Calculated properties

Compound  Symmetry  Method  Remark  Mixing energy relative to Ti4PdPt3Sn4 and Ti4PdPt3Si4 in the P-43m structure [meV/atom]
Ti4PdPt3Sn2Si2  Cmm2, #35  AM05  doubtful: it includes the strain energy of another functional's geometry  23.57
Ti4PdPt3SnSi3  R3m, #160  rVV10  doubtful: it includes the strain energy of another functional's geometry  21.83